DFT results

compound	symmetry	system	experiment	functional	result
Cs2Cu2Se4Ti	P42/mcm	-	-	r²SCAN+rVV10	density 5.20 g/cc; energy relative to the most stable decomposition products -61 meV/atom; cohesive energy (E_coh) 3.98 eV atom⁻¹
BeCu2GeTe4	I-42m	-	-	r²SCAN+rVV10	mean atomic volume 25.3 Å³ per atom
LaPd3Pt2 (1 1 1) surface	Cmmm	-	-	DFT (LDA)	surface energy per unit area 1.94 J/m^2
CoGe3Lu8O20	P1	-	-	DFT-r2SCAN	formation enthalpy -3.04 eV atom⁻¹
orthorhombic YF3	Pnma	-	density 5.069 g/cm³	r²SCAN0	theoretical smallest direct gap 11.65 eV; density 5.13 g/cc; energy relative to the most stable decomposition products -1101 meV/atom
La8MgHf15Ir16	P-4m2	-	-	DFT-r2SCAN	formation enthalpy -0.88 eV atom⁻¹
Cd2MgSTe2	Imm2	-	-	DFT-HSE06	theoretical smallest direct gap 1.94 eV; theoretical SOC-corrected band gap 1.78 eV
CuC6O4N6H4 (2 0 -1) surface	C2/m	-	-	r²SCAN+rVV10	surface energy per unit area 0.21 J/m^2
ClCu2Se (1 0 0) surface	I-42d	-	-	r²SCAN+rVV10	surface energy per unit area 0.40 J/m^2
Fe3Pd5	Cmmm	-	-	DFT-r2SCAN	net magnetic moment μ 1.44 μB/atom
Ba3O6Sn2Sr	P-3m1	-	-	HSE06 with spin-orbit coupling where it matters, at 300 K	density of states effective mass for electrons mde with the HSE06 hybrid functional 1.04 m_0
N2OZr6	Pnnm	neutral N-site vacancy	-	DFT-r2SCAN	change in net spin moment caused by a single vacancy 0.00 Bohr magnetons